Calculated properties

formula; case; functional; result
gas-phase reaction Al(NH₂)Cl₂ + NH₃ → Al(NH₂)₂Cl + HCl; -; ωB97X-D3(BJ); "Al–Cl bond distance (reacting bond, first reactant) 2.08 Å; Mayer bond order of the first reactant's reacting aluminum–chlorine bond 1.21; Hirshfeld charge of Al in the first reactant 0.56 e; internuclear distance of the reacting H–N bond in the second reactant 1.01 Å; Mayer bond index for the H-N bond that reacts in the second reactant 1.00"
product complex for the gas-phase ligand-exchange reaction WHCl₄ + AlH₃ → WH₂Cl₃ + AlH₂Cl; multiplicity = 2; ωB97X-V; "Al–Cl separation for the bond created by the reaction 2.10 Å; aluminum-chlorine bond order from Mayer analysis for the bond that the reaction forms 1.18"
vapor-phase ligand metathesis of CrO₂Cl₂ with AlH(CH₃)₂ giving CrH(O)₂Cl and Al(CH₃)₂Cl; -; ωB97X-D3(BJ); "r_Al–Cl (new bond in product 2) 2.11 Å; Mayer bond order (MBO) of the newly formed Al–Cl bond in the second product 1.14; Al Hirshfeld charge (product 2) 0.58 e"
ligand-exchange intermediate for RuHCl(CO)₃(g) + AlH₃(g) → RuH₂(CO)₃(g) + AlH₂Cl(g); singlet state, old and new bonds both present; ωB97X-D3(BJ); "Al–Cl separation for the bond created by the reaction 2.22 Å; aluminum-chlorine bond order from Mayer analysis for the bond that the reaction forms 0.75"